r²SCAN predicts that V3Cr2Rh [P4/mmm, tetragonal] has a R at λ = 450 nm of 59 %, a R at λ = 550 nm of 58 %, a R at λ = 633 nm of 58 % and a R at λ = 650 nm of 57 %.